Simulation summary

Within ωB97M-V with measured sublimation enthalpies, the reaction Ru(cymene)(tmm)(g) + 9 H2(g) + 3 NH3(g) → Ru(s) + 3 HCN(g) + 11 CH4(g) (cymene: p-cymene, tmm: trimethylenemethane) (remark: this method missed its lab check) is found to have a Δ$_{r}$H(298 K) of -5.26 eV.

the net deposition reaction 2Ru(CO)$_{5}$(g) + 9SiH$_{2}$Cl$_{2}$(g) = Ru$_{2}$Si$_{3}$(s) + 6SiHCl$_{3}$(g) + 10CO(g) + 6H$_{2}$(g) was studied in CCSD(T) with measured sublimation enthalpies and rev-vdW-DF2's formation energy of the solid, where its Δ$_{r}$H(298 K) equals -0.42 eV.

the reaction Rh(Me-amd)(CO)2(g) + 5/4 O2(g) → Rh(s) + 2 HCN(g) + 3 CO(g) + CH4(g) + 3/2 H2O(g) (Me-amd: N,N'-dimethylacetamidinate) was studied in CCSD(T) with measured sublimation enthalpies, where its Δ$_{r}$H(298 K) equals -3.06 eV.

Within CCSD(T) with measured sublimation enthalpies and rev-vdW-DF2's formation energy of the solid, the reaction NbCp(CO)4(g) + 2 SiCl4(g) + 29/6 H2(g) → NbSi2(s) + 5/3 CH3CCH(g) + 4 CO(g) + 8 HCl(g) is found to have a Δ$_{r}$H(298 K) of 8.28 eV.

Within ωB97M-V with measured sublimation enthalpies, the reaction Mo(PhEt)2(g) + 8 HCHO(g) → Mo(s) + 8 C2H2(g) + 8 CO(g) + 10 H2(g) (PhEt: ethylbenzene) (remark: this method missed its lab check) is found to have a Δ$_{r}$H(298 K) of 17.35 eV.

Within CCSD(T) with measured sublimation enthalpies, the reaction Ir(C2H4)2Cp(g) + 37/2 O3(g) → Ir(s) + C2H4(g) + 7 CO2(g) + 37/2 O2(g) + 9/2 H2O(g) is found to have a Δ$_{r}$H(298 K) of -69.19 eV.

the reaction Ti(N(CH3)2)4(g) + Al(CH3)3(g) + 7/2 H2(g) → TiAl(s) + 4 HN(CH3)2(g) + 3 CH4(g) was studied in ωB97M(2) with measured sublimation enthalpies and rev-vdW-DF2's formation energy of the solid (remark: the same calculation in ωB97M-V missed its lab check), where its Δ$_{r}$H(298 K) equals -1.07 eV.

the reaction Ta(CH3)3Cl2(g) + 2 SiCl4(g) + 13/2 H2(g) → TaSi2(s) + 3 CH4(g) + 10 HCl(g) was studied in ωB97M(2) with measured sublimation enthalpies and rev-vdW-DF2's formation energy of the solid (remark: the same calculation in ωB97M-V missed its lab check), where its Δ$_{r}$H(298 K) equals 3.69 eV.

the reaction Ti(N(CH3)2)3Cp(g) + 2 SiH3CH3(g) → TiSi2(s) + 7/5 CpH(g) + 3 CH3NCH2(g) + 29/5 H2(g) was studied in CCSD(T) with measured sublimation enthalpies and rev-vdW-DF2's formation energy of the solid, where its Δ$_{r}$H(298 K) equals 5.06 eV.

the reaction 3 Mo(PF3)6(g) + SiH3CH3(g) → Mo3Si(s) + 18 PF3(g) + H2(g) + CH4(g) was studied in ωB97M-V with measured sublimation enthalpies and rev-vdW-DF2's formation energy of the solid (remark: this method missed its lab check), where its Δ$_{r}$H(298 K) equals 5.10 eV.

the overall reaction Ni(PF$_{3}$)$_{4}$(g) + 6 SiH$_{2}$I$_{2}$(g) = NiSi$_{2}$(s) + 4 SiHI$_{3}$(g) + 4 PF$_{3}$(g) + 4 H$_{2}$(g) was studied in ωB97M(2) with measured sublimation enthalpies and rev-vdW-DF2's formation energy of the solid (remark: the same calculation in ωB97M-V missed its lab check), where its Δ$_{r}$H(298 K) equals 2.31 eV.

Within ωB97M-V with measured sublimation enthalpies and rev-vdW-DF2's formation energy of the solid, the reaction 1/2 [RhCl(CO)2]2(g) + 2 AlI3(g) → RhAl(s) + AlClI2(g) + 2 CO(g) + 2 I2(g) (remark: this method missed its lab check) is found to have a Δ$_{r}$H(298 K) of 1.45 eV.